Relaxed structures from a DFT study of C on Si's site near the interface of nitrided SiO2 on the polar faces of 4H-SiC

They can include metastable forms and reference structures, such as a clean host or a free molecule. Learned potentials proposed many of the starting structures, and made any amorphous part.

A periodic cell (C84H3N13O62Si121, charge -2), relaxed in r2SCAN:
283
Lattice="11.0972 0 0 -0.4268 11.089 0 -0.4669 -0.38 26.8402" pbc="T T T"
C 7.984 0.692 0.546
C 2.022 2.057 0.713
C 3.289 7.287 0.706
C 0.208 7.942 0.697
C 10.124 2.941 0.799
C 6.34 6.515 0.769
N 5.002 1.378 0.923
C 1.213 5.052 0.865
N 8.368 8.785 0.895
N 5.399 9.558 0.863
N 2.446 10.242 0.941
N 10.539 10.965 0.904
N 7.085 3.602 0.971
N 4.189 4.282 0.978
N 9.248 5.818 1.009
Si 9.72 1.141 1.316
Si 5.024 7.853 1.293
Si 1.994 8.543 1.347
Si 10.043 9.281 1.307
Si 7.091 10.01 1.262
Si 1.573 0.319 1.371
Si 6.685 1.89 1.368
Si 3.754 2.582 1.371
Si 0.757 3.329 1.428
Si 8.772 4.121 1.447
Si 5.841 4.774 1.445
Si 2.938 5.515 1.435
Si 8.05 7.075 1.419
Si 4.142 10.755 1.377
Si -0.159 6.241 1.48
C 9.68 1.126 3.22
C 4.992 7.768 3.209
C 1.991 8.492 3.241
C 10.125 9.228 3.215
C 7.128 10.025 3.192
C 1.579 0.375 3.254
C 6.706 1.853 3.255
C 3.709 2.585 3.264
C 0.744 3.326 3.297
C 8.829 4.081 3.311
C 5.855 4.823 3.309
C 2.879 5.56 3.301
C -0.122 6.281 3.329
C 7.975 7.05 3.288
C 4.143 10.727 3.261
Si 6.277 0.136 3.875
Si 3.289 0.862 3.892
Si 0.299 1.591 3.888
Si 8.406 2.347 3.883
Si 5.425 3.084 3.906
Si 2.456 3.823 3.919
Si 10.544 4.556 3.925
Si 7.559 5.322 3.927
Si 4.584 6.054 3.913
Si 1.589 6.781 3.906
Si 9.687 7.53 3.91
Si 6.705 8.291 3.868
Si 3.708 9.003 3.867
Si 0.72 9.736 3.877
Si 8.843 10.477 3.853
C 6.287 0.126 5.788
C 3.3 0.864 5.794
C 0.31 1.599 5.784
C 8.423 2.339 5.788
C 5.439 3.083 5.799
C 2.456 3.825 5.806
C 10.558 4.556 5.81
C 7.565 5.314 5.814
C 4.587 6.054 5.804
C 1.596 6.779 5.805
C 9.697 7.525 5.802
C 6.703 8.272 5.78
C 3.721 8.993 5.781
C 0.736 9.726 5.779
C 8.847 10.47 5.762
Si 1.589 0.361 6.401
Si 9.7 1.099 6.397
Si 6.717 1.849 6.416
Si 3.733 2.591 6.419
Si 0.745 3.323 6.413
Si 8.841 4.072 6.41
Si 5.857 4.814 6.428
Si 2.883 5.553 6.425
Si -0.12 6.291 6.415
Si 7.986 7.041 6.425
Si 5.003 7.774 6.424
Si 2.015 8.503 6.421
Si 10.125 9.249 6.413
Si 7.14 9.986 6.409
Si 4.151 10.72 6.414
C 1.589 0.355 8.286
C 9.694 1.095 8.284
C 6.71 1.853 8.313
C 3.733 2.594 8.306
C 0.741 3.324 8.304
C 8.832 4.077 8.29
C 5.85 4.812 8.324
C 2.879 5.555 8.316
C -0.127 6.294 8.298
C 7.984 7.037 8.327
C 4.993 7.769 8.326
C 2.008 8.502 8.324
C 10.126 9.25 8.313
C 7.135 9.983 8.313
C 4.147 10.717 8.317
Si -0.111 -0.115 8.937
Si 7.989 0.619 8.942
Si 5.002 1.358 8.944
Si 2.035 2.064 8.906
Si 10.1 2.828 8.881
Si 7.134 3.583 8.943
Si 1.165 5.078 8.91
Si 9.271 5.794 8.939
Si 4.145 4.316 8.963
Si 6.273 6.538 8.953
Si 3.285 7.277 8.974
Si 0.297 8.01 8.951
Si 8.424 8.765 8.951
Si 5.427 9.488 8.957
Si 2.435 10.224 8.953
C 10.09 2.826 10.736
C -0.106 -0.106 10.844
C 7.99 0.623 10.841
C 4.996 1.36 10.841
C 2.04 2.043 10.776
C 7.136 3.59 10.84
C 1.161 5.082 10.782
C 9.272 5.79 10.844
C 4.14 4.316 10.882
C 6.271 6.54 10.854
C 3.268 7.271 10.894
C 0.282 8.003 10.858
C 8.432 8.775 10.861
C 5.422 9.479 10.863
C 2.428 10.217 10.861
Si 0.734 3.309 11.191
Si 9.709 1.136 11.447
Si 6.703 1.863 11.449
Si 7.993 7.04 11.442
Si 1.591 0.355 11.531
Si 3.693 2.576 11.484
Si 8.866 4.051 11.45
Si 5.863 4.812 11.49
Si 2.835 5.535 11.514
Si -0.117 6.26 11.501
Si 4.978 7.749 11.502
Si 1.963 8.507 11.505
Si 10.154 9.277 11.492
Si 7.132 9.992 11.468
Si 4.143 10.722 11.466
C 0.745 3.261 12.923
C 9.725 1.158 13.346
C 6.683 1.872 13.323
C 8.009 7.066 13.306
C 3.657 2.564 13.399
C 8.902 4.039 13.372
C 5.898 4.821 13.413
C 4.942 7.722 13.424
C 1.844 8.596 13.418
C 10.295 9.335 13.435
C 7.156 9.993 13.364
C 4.158 10.706 13.358
C 2.812 5.512 13.451
C -0.126 6.221 13.462
C 1.555 0.211 13.555
Si 8.407 2.348 13.921
Si 2.212 3.715 13.942
Si -0.373 4.338 13.929
Si 7.67 5.328 13.932
Si 9.714 7.589 13.939
Si 3.654 9.008 13.916
Si 6.274 0.146 13.958
Si 3.306 0.813 14.033
Si 0.36 1.75 13.96
Si 5.406 3.103 14
Si 6.695 8.258 13.98
C 0.699 9.686 14.011
Si 8.874 10.546 13.97
Si 4.543 5.962 14.067
Si 1.547 6.763 14.082
C 0.723 3.258 15.243
H 6.698 8.236 15.462
O 3.508 8.979 15.545
O 8.388 2.196 15.57
O 7.964 5.466 15.553
N 9.474 7.814 15.641
N 0.698 9.473 15.559
O 8.567 10.743 15.604
N 6.307 0.401 15.712
O 3.637 0.93 15.662
O 4.565 5.69 15.719
N 5.368 3.091 15.771
N 1.657 6.861 15.862
Si 7.929 0.761 16.196
Si 2.091 8.549 16.195
Si 5.05 1.45 16.307
H 0.701 3.251 16.333
Si 8.997 6.359 16.419
Si -0.628 8.872 16.567
Si 5.028 4.497 16.734
O 10.38 5.512 16.707
Si 0.62 6.355 17.155
O 0.039 7.809 17.631
O 6.156 5.168 17.712
O 2.433 8.738 17.749
O 9.831 9.805 17.743
O 7.924 0.901 17.778
O 8.253 6.794 17.761
O 4.885 1.518 17.931
O 3.945 3.959 17.862
Si 6.904 6.35 18.513
O 1.162 5.766 18.591
O 5.993 7.681 18.675
O 0.334 0.71 18.823
Si 4.026 2.621 18.782
O 2.528 2.086 19.064
Si 10.057 10.519 19.169
Si 7.65 0.397 19.275
Si 2.446 8.97 19.327
O 6.059 10.349 19.319
O 2.143 10.543 19.549
Si 1.727 0.834 19.647
Si 5.543 8.846 19.707
O 9.041 -0.237 19.756
O 7.453 5.811 19.929
O 3.947 8.769 19.87
Si 0.687 6.456 20.016
O 7.45 1.741 20.148
O 10.145 6.265 20.112
O 1.431 7.919 20.05
O 4.699 2.836 20.229
O -0.345 9.849 20.515
Si 8.822 5.538 20.75
O 8.963 3.908 20.863
O 6.17 8.456 21.138
O 1.318 0.957 21.225
Si 7.965 2.715 21.349
O 1.201 5.736 21.376
Si 5.173 2.629 21.758
Si 0.194 10.688 21.826
O 6.6 3.388 21.929
O 7.557 10.441 22.124
O 5.473 1.082 22.155
O 8.573 6.145 22.214
O 8.708 1.826 22.484
Si 6.578 9.214 22.492
O 10.49 -0.055 22.787
O 4.02 3.126 22.756
O 1.285 9.935 22.759
Si 8.949 0.305 23.002
Si 1.296 5.811 22.99
O 5.296 9.818 23.257
O 2.335 6.954 23.448
O 7.337 8.173 23.418
Si 5.286 0.255 23.541
O 1.857 4.389 23.479
Si 7.73 6.619 23.491
O 6.396 5.718 23.664
O -0.1 6.117 23.73
O 3.717 0.264 23.834
Si 3.188 3.674 24.026
Si 2.042 10.387 24.135
O 8.578 -0.016 24.554
O 4.59 7.331 24.663
O 6.134 0.88 24.783
O 4.193 4.699 24.767
Si 5.295 5.878 24.834
O 8.643 6.553 24.796
Si 2.996 7.549 24.795
O 2.596 9.092 24.898
O 2.625 2.555 25.044
O 1.504 0.152 25.091
Si 10.126 6.047 25.105
O -0.063 2.156 25.191
O 8.277 2.348 25.333
O 9.963 4.462 25.438
Si 7.597 0.855 25.536
Si 1.413 1.664 25.686
Si 9.731 2.905 25.832
O 2.529 6.73 26.115
O -0.286 7.14 26.116
O 6.122 5.882 26.206
H 0.791 4.681 26.615

A periodic cell (C84H3N13O62Si121, charge -1, net moment 1 μB), relaxed in r2SCAN:
283
Lattice="11.0972 0 0 -0.4268 11.089 0 -0.4669 -0.38 26.8402" pbc="T T T"
C 7.982 0.694 0.544
C 2.023 2.053 0.712
C 3.28 7.283 0.704
C 0.201 7.94 0.693
C 10.124 2.933 0.8
C 6.335 6.508 0.762
N 4.997 1.369 0.927
C 1.208 5.051 0.869
N 8.367 8.777 0.892
N 5.398 9.557 0.872
N 2.441 10.24 0.945
N 10.537 10.962 0.9
N 7.087 3.6 0.974
N 4.185 4.277 0.977
N 9.242 5.816 1.011
Si 9.723 1.127 1.315
Si 5.02 7.845 1.292
Si 1.986 8.542 1.344
Si 10.039 9.28 1.305
Si 7.096 9.998 1.263
Si 1.57 0.317 1.366
Si 6.674 1.894 1.357
Si 3.751 2.58 1.372
Si 0.758 3.324 1.433
Si 8.769 4.127 1.439
Si 5.834 4.768 1.444
Si 2.937 5.507 1.436
Si 8.041 7.067 1.415
Si 4.13 10.749 1.37
Si -0.166 6.241 1.475
C 9.674 1.124 3.216
C 6.701 1.847 3.245
C 4.984 7.763 3.205
C 1.982 8.488 3.237
C 10.116 9.229 3.215
C 7.119 10.019 3.189
C 1.568 0.37 3.253
C 3.703 2.582 3.264
C 0.738 3.324 3.297
C 8.823 4.078 3.303
C 5.846 4.818 3.307
C 2.873 5.554 3.301
C -0.128 6.277 3.323
C 7.971 7.047 3.285
C 4.131 10.724 3.254
Si 6.266 0.131 3.886
Si 3.277 0.86 3.902
Si 0.291 1.595 3.895
Si 8.397 2.342 3.898
Si 5.416 3.079 3.909
Si 2.444 3.82 3.926
Si 10.538 4.55 3.934
Si 7.547 5.317 3.931
Si 4.573 6.053 3.917
Si 1.582 6.777 3.92
Si 9.681 7.528 3.916
Si 6.689 8.287 3.87
Si 3.7 8.996 3.875
Si 0.712 9.73 3.883
Si 8.828 10.477 3.854
C 6.262 0.128 5.782
C 3.277 0.863 5.792
C 0.288 1.596 5.783
C 8.4 2.339 5.787
C 5.418 3.081 5.795
C 2.436 3.824 5.807
C 10.538 4.556 5.81
C 7.545 5.309 5.806
C 4.567 6.051 5.802
C 1.577 6.78 5.807
C 9.677 7.524 5.797
C 6.681 8.27 5.774
C 3.698 8.993 5.779
C 0.715 9.726 5.777
C 8.824 10.469 5.756
Si 1.569 0.359 6.411
Si 9.678 1.098 6.405
Si 6.694 1.848 6.426
Si 3.713 2.588 6.428
Si 0.725 3.321 6.425
Si 8.822 4.071 6.419
Si 5.839 4.811 6.433
Si 2.863 5.554 6.435
Si -0.139 6.292 6.426
Si 7.966 7.035 6.425
Si 4.98 7.773 6.431
Si 1.995 8.503 6.435
Si 10.105 9.246 6.421
Si 7.114 9.989 6.412
Si 4.128 10.72 6.423
C 1.569 0.351 8.284
C 9.677 1.093 8.278
C 6.692 1.851 8.312
C 3.715 2.591 8.304
C 0.726 3.32 8.303
C 8.816 4.075 8.287
C 5.831 4.807 8.317
C 2.862 5.554 8.314
C -0.144 6.295 8.298
C 7.964 7.027 8.305
C 4.973 7.766 8.32
C 1.989 8.503 8.327
C 10.102 9.247 8.305
C 7.109 9.986 8.295
C 4.124 10.719 8.315
Si -0.131 -0.121 8.95
Si 7.974 0.616 8.944
Si 2.019 2.056 8.918
Si 10.082 2.824 8.885
Si 7.118 3.582 8.948
Si 1.148 5.077 8.916
Si 9.254 5.795 8.944
Si 8.388 8.758 8.939
Si 4.984 1.357 8.954
Si 4.128 4.315 8.969
Si 6.256 6.534 8.953
Si 3.264 7.276 8.985
Si 0.276 8.013 8.972
Si 5.405 9.486 8.956
Si 2.414 10.225 8.97
C 10.076 2.823 10.731
C -0.125 -0.114 10.838
C 7.976 0.621 10.836
C 4.982 1.36 10.845
C 2.03 2.031 10.784
C 7.127 3.588 10.839
C 1.148 5.08 10.777
C 9.258 5.792 10.84
C 6.253 6.53 10.839
C 8.38 8.762 10.802
C 5.395 9.477 10.848
C 4.128 4.316 10.877
C 3.245 7.276 10.901
C 0.261 8.011 10.868
C 2.414 10.223 10.872
Si 0.722 3.303 11.19
Si 7.971 7.044 11.441
Si 9.704 1.122 11.453
Si 6.693 1.862 11.455
Si 3.686 2.583 11.492
Si 8.857 4.057 11.452
Si 5.853 4.812 11.495
Si 2.824 5.536 11.515
Si -0.132 6.273 11.507
Si 4.97 7.744 11.5
Si 1.942 8.525 11.542
Si 10.08 9.27 11.51
Si 7.106 9.981 11.465
Si 4.13 10.721 11.479
Si 1.564 0.335 11.56
C 0.739 3.253 12.918
C 9.716 1.148 13.342
C 6.682 1.882 13.321
C 7.979 7.036 13.3
C 9.998 9.286 13.305
C 7.079 10.007 13.347
C 3.674 2.596 13.405
C 8.898 4.042 13.369
C 5.895 4.822 13.41
C 2.803 5.524 13.444
C 4.967 7.712 13.405
C 4.15 10.723 13.364
C -0.132 6.245 13.453
C 1.932 8.634 13.458
C 1.627 0.225 13.608
Si 8.414 2.345 13.927
Si 2.2 3.726 13.927
Si -0.375 4.353 13.921
Si 7.665 5.333 13.941
Si 9.67 7.634 13.909
Si 3.717 8.999 13.935
Si 8.817 10.5 13.916
Si 6.258 0.156 13.953
Si 0.358 1.74 13.958
Si 5.418 3.119 14.002
Si 6.697 8.257 13.965
Si 3.336 0.853 14.051
Si 4.542 5.967 14.057
Si 1.544 6.793 14.09
C 1.147 9.807 14.186
C 0.716 3.277 15.234
H 6.702 8.239 15.447
O 8.399 2.19 15.569
O 7.994 5.498 15.552
N 9.545 7.85 15.632
O 3.63 8.909 15.567
N 0.914 9.51 15.63
O 8.55 10.72 15.564
N 6.312 0.411 15.703
O 3.661 0.962 15.675
O 4.557 5.691 15.704
N 5.388 3.11 15.769
N 1.686 6.833 15.859
Si 7.943 0.743 16.178
Si 5.081 1.468 16.313
H 0.697 3.281 16.325
Si 2.231 8.476 16.259
Si 9.011 6.423 16.417
Si -0.515 8.918 16.521
Si 5.038 4.514 16.73
O 10.375 5.556 16.744
Si 0.638 6.373 17.161
O 0.131 7.862 17.618
O 6.162 5.201 17.696
O 8.22 6.882 17.731
O 9.948 9.872 17.689
O 7.939 0.884 17.763
O 2.66 8.485 17.806
O 4.93 1.537 17.936
O 3.958 3.968 17.858
Si 6.891 6.395 18.496
O 1.169 5.771 18.598
O 5.929 7.689 18.698
Si 4.038 2.625 18.769
O 0.269 0.795 18.908
O 2.546 2.062 19.018
Si 10.066 10.528 19.153
Si 7.656 0.371 19.253
Si 2.478 8.924 19.33
O 6.027 10.366 19.319
O 2.063 10.49 19.324
Si 1.738 0.813 19.596
Si 5.528 8.867 19.735
O 8.587 10.741 19.711
O 7.466 5.843 19.902
Si 0.697 6.454 20.019
O 3.941 8.85 20.013
O 7.498 1.712 20.146
O 10.155 6.28 20.115
O 1.44 7.914 20.083
O 4.684 2.836 20.231
O -0.337 9.856 20.511
Si 8.825 5.549 20.726
O 8.963 3.918 20.838
O 6.231 8.47 21.133
O 1.473 0.879 21.211
Si 7.98 2.717 21.329
O 1.206 5.718 21.379
Si 5.179 2.626 21.747
Si 0.235 10.677 21.809
O 6.607 3.38 21.907
O 7.604 10.456 22.142
O 5.473 1.077 22.15
O 8.574 6.135 22.205
O 8.719 1.858 22.496
Si 6.624 9.225 22.486
O 10.543 0.02 22.761
O 4.043 3.124 22.771
O 1.272 9.892 22.785
Si 8.995 0.338 22.993
Si 1.309 5.798 22.984
O 5.331 9.814 23.253
O 7.367 8.18 23.427
Si 5.293 0.242 23.525
O 1.863 4.377 23.492
Si 7.737 6.62 23.475
O 2.357 6.934 23.454
O 6.393 5.731 23.66
O -0.083 6.114 23.735
O 3.728 0.23 23.843
Si 3.202 3.671 24.027
Si 2.044 10.363 24.138
O 8.629 0.018 24.558
O 4.595 7.335 24.713
O 6.141 0.869 24.777
O 4.197 4.701 24.782
Si 5.301 5.877 24.833
O 8.643 6.535 24.792
Si 2.996 7.537 24.801
O 2.582 9.074 24.93
O 1.515 0.143 25.102
O 2.643 2.551 25.056
Si 10.129 6.047 25.091
O -0.055 2.16 25.206
O 8.268 2.365 25.348
Si 7.604 0.861 25.511
O 9.976 4.466 25.459
Si 1.427 1.658 25.674
Si 9.731 2.908 25.824
O 2.521 6.712 26.123
O -0.293 7.14 26.12
O 6.135 5.863 26.21
H 0.786 4.678 26.619

A periodic cell (C84H3N13O62Si121), relaxed in r2SCAN:
283
Lattice="11.0972 0 0 -0.4268 11.089 0 -0.4669 -0.38 26.8402" pbc="T T T"
C 7.985 0.697 0.549
C 2.029 2.057 0.711
C 3.288 7.288 0.701
C 0.209 7.943 0.691
C 10.129 2.937 0.799
C 6.342 6.511 0.762
N 5.005 1.372 0.93
C 1.215 5.054 0.867
N 8.375 8.78 0.894
N 5.406 9.561 0.874
N 2.45 10.244 0.945
N 10.543 10.966 0.901
N 7.095 3.602 0.978
N 4.194 4.28 0.978
N 9.249 5.819 1.013
Si 9.729 1.131 1.311
Si 5.029 7.848 1.289
Si 1.994 8.546 1.34
Si 10.046 9.283 1.3
Si 7.104 10.002 1.261
Si 1.577 0.321 1.361
Si 6.681 1.897 1.358
Si 3.758 2.584 1.367
Si 0.764 3.328 1.427
Si 8.777 4.131 1.438
Si 5.842 4.772 1.442
Si 2.945 5.511 1.429
Si 8.049 7.071 1.412
Si 4.139 10.752 1.368
Si -0.159 6.245 1.471
C 9.684 1.127 3.217
C 6.71 1.85 3.249
C 4.994 7.766 3.206
C 1.993 8.491 3.237
C 10.126 9.232 3.215
C 7.129 10.022 3.192
C 1.579 0.373 3.252
C 3.712 2.585 3.264
C 0.746 3.328 3.296
C 8.831 4.081 3.305
C 5.856 4.822 3.309
C 2.883 5.558 3.299
C -0.119 6.28 3.323
C 7.98 7.05 3.287
C 4.142 10.726 3.256
Si 6.277 0.133 3.885
Si 3.287 0.863 3.897
Si 0.3 1.598 3.889
Si 8.407 2.346 3.895
Si 5.426 3.083 3.906
Si 2.454 3.823 3.919
Si 10.548 4.553 3.928
Si 7.557 5.322 3.93
Si 4.583 6.056 3.913
Si 1.591 6.779 3.914
Si 9.691 7.531 3.912
Si 6.699 8.29 3.868
Si 3.711 8.999 3.87
Si 0.722 9.733 3.878
Si 8.838 10.48 3.851
C 6.277 0.129 5.788
C 3.291 0.865 5.792
C 0.3 1.599 5.782
C 8.412 2.342 5.789
C 5.431 3.085 5.796
C 2.447 3.827 5.805
C 10.549 4.559 5.808
C 7.557 5.316 5.812
C 4.579 6.055 5.803
C 1.588 6.781 5.805
C 9.689 7.527 5.8
C 6.694 8.274 5.779
C 3.712 8.995 5.779
C 0.728 9.728 5.776
C 8.837 10.471 5.759
Si 1.582 0.362 6.401
Si 9.69 1.101 6.398
Si 6.707 1.851 6.422
Si 3.726 2.592 6.419
Si 0.736 3.325 6.416
Si 8.833 4.074 6.413
Si 5.851 4.815 6.43
Si 2.875 5.555 6.426
Si -0.127 6.293 6.417
Si 7.979 7.042 6.427
Si 4.993 7.776 6.427
Si 2.008 8.504 6.425
Si 10.118 9.249 6.414
Si 7.13 9.989 6.413
Si 4.143 10.721 6.417
C 1.585 0.354 8.281
C 9.69 1.095 8.279
C 6.707 1.853 8.313
C 3.73 2.594 8.301
C 0.737 3.324 8.299
C 8.828 4.078 8.287
C 5.846 4.812 8.32
C 2.876 5.554 8.311
C -0.132 6.295 8.295
C 7.981 7.038 8.323
C 4.989 7.769 8.323
C 2.005 8.503 8.324
C 10.122 9.251 8.308
C 7.131 9.984 8.31
C 4.142 10.718 8.315
Si -0.114 -0.115 8.935
Si 7.987 0.62 8.942
Si 4.997 1.359 8.946
Si 2.034 2.063 8.902
Si 10.094 2.827 8.876
Si 7.13 3.584 8.944
Si 1.162 5.08 8.905
Si 9.268 5.795 8.94
Si 4.142 4.316 8.963
Si 6.27 6.538 8.954
Si 3.281 7.274 8.973
Si 0.293 8.01 8.952
Si 8.42 8.766 8.953
Si 5.424 9.487 8.955
Si 2.431 10.226 8.955
C 10.086 2.824 10.727
C -0.107 -0.107 10.837
C 7.99 0.624 10.841
C 4.992 1.359 10.841
C 2.041 2.04 10.769
C 7.136 3.589 10.84
C 1.161 5.083 10.772
C 9.27 5.79 10.842
C 6.27 6.537 10.85
C 4.14 4.316 10.877
C 3.264 7.27 10.894
C 0.28 8.001 10.857
C 8.433 8.774 10.857
C 5.422 9.477 10.858
C 2.429 10.219 10.862
Si 0.733 3.308 11.177
Si 9.712 1.131 11.445
Si 8.865 4.053 11.447
Si 7.99 7.041 11.443
Si 1.585 0.353 11.528
Si 6.699 1.863 11.451
Si 3.695 2.581 11.483
Si 5.861 4.812 11.493
Si 2.838 5.532 11.511
Si -0.122 6.26 11.498
Si 4.98 7.746 11.505
Si 1.961 8.51 11.506
Si 10.152 9.277 11.494
Si 7.132 9.99 11.471
Si 4.145 10.721 11.466
C 0.739 3.266 12.905
C 9.725 1.158 13.343
C 6.683 1.874 13.322
C 8.006 7.065 13.301
C 3.656 2.567 13.398
C 8.9 4.039 13.366
C 5.896 4.823 13.41
C 2.809 5.512 13.447
C 4.939 7.726 13.421
C 1.843 8.596 13.412
C 10.292 9.333 13.428
C 7.151 9.993 13.361
C 4.155 10.709 13.353
C -0.128 6.224 13.457
C 1.553 0.214 13.55
Si 0.362 1.76 13.938
Si 8.405 2.349 13.932
Si 2.202 3.716 13.921
Si -0.374 4.341 13.922
Si 7.67 5.329 13.935
Si 9.709 7.59 13.946
Si 3.649 9.01 13.921
Si 6.274 0.148 13.963
Si 3.304 0.814 14.044
Si 5.409 3.107 14.007
Si 6.693 8.259 13.982
C 0.696 9.681 14.012
Si 8.868 10.543 13.969
Si 4.541 5.963 14.07
Si 1.546 6.766 14.092
C 0.723 3.263 15.226
O 7.971 5.465 15.547
H 6.694 8.236 15.463
O 3.503 8.988 15.545
N 0.693 9.472 15.548
O 8.392 2.194 15.572
N 9.464 7.819 15.639
O 8.57 10.746 15.597
N 6.308 0.405 15.71
O 3.64 0.934 15.662
O 4.555 5.68 15.711
N 5.367 3.093 15.769
N 1.662 6.867 15.859
Si 7.931 0.759 16.205
Si 2.088 8.557 16.203
Si 5.053 1.452 16.318
H 0.703 3.254 16.315
Si 9 6.359 16.423
Si -0.634 8.876 16.568
Si 5.03 4.499 16.743
O 10.39 5.512 16.677
Si 0.623 6.355 17.155
O 0.037 7.808 17.62
O 6.162 5.176 17.702
O 9.834 9.812 17.739
O 7.922 0.897 17.782
O 8.263 6.785 17.765
O 2.422 8.757 17.75
O 4.888 1.521 17.935
O 3.946 3.958 17.861
Si 6.91 6.35 18.519
O 1.162 5.764 18.585
O 6.006 7.685 18.674
O 0.341 0.707 18.829
Si 4.027 2.623 18.792
O 2.532 2.087 19.074
Si 10.061 10.519 19.173
Si 7.652 0.393 19.284
Si 2.448 8.972 19.334
O 6.057 10.349 19.325
O 2.152 10.544 19.567
Si 1.732 0.834 19.659
Si 5.546 8.844 19.708
O 9.043 -0.243 19.758
O 7.458 5.803 19.932
O 3.95 8.757 19.863
Si 0.693 6.452 20.016
O 1.431 7.916 20.047
O 10.153 6.26 20.113
O 7.457 1.738 20.156
O 4.708 2.843 20.232
O -0.343 9.843 20.518
Si 8.83 5.534 20.75
O 8.973 3.905 20.87
O 6.169 8.452 21.142
O 1.32 0.952 21.237
Si 7.974 2.714 21.354
O 1.214 5.731 21.375
Si 5.183 2.631 21.759
Si 0.195 10.68 21.827
O 6.61 3.384 21.94
O 7.553 10.443 22.13
O 5.471 1.081 22.158
O 8.582 6.146 22.215
O 8.716 1.826 22.495
Si 6.577 9.213 22.491
O 10.495 -0.066 22.798
O 4.033 3.129 22.765
O 1.283 9.923 22.767
Si 8.955 0.301 22.996
Si 1.311 5.805 22.983
O 5.296 9.815 23.267
O 7.338 8.176 23.425
Si 5.28 0.251 23.536
O 1.86 4.383 23.49
Si 7.734 6.624 23.483
O 2.358 6.941 23.451
O 6.4 5.722 23.667
O -0.083 6.12 23.732
O 3.714 0.257 23.848
Si 3.198 3.676 24.026
Si 2.041 10.376 24.135
O 8.585 -0.009 24.56
O 4.599 7.335 24.711
O 6.123 0.878 24.791
O 4.195 4.702 24.782
Si 5.302 5.876 24.834
O 8.646 6.555 24.797
Si 3.001 7.546 24.796
O 2.585 9.084 24.916
O 1.507 0.144 25.105
O 2.64 2.558 25.058
Si 10.13 6.052 25.088
O -0.055 2.165 25.205
O 8.271 2.356 25.346
Si 7.59 0.86 25.515
O 9.968 4.471 25.457
Si 1.426 1.662 25.671
Si 9.73 2.91 25.819
O 2.525 6.725 26.122
O -0.285 7.139 26.121
O 6.137 5.862 26.212
H 0.791 4.682 26.616
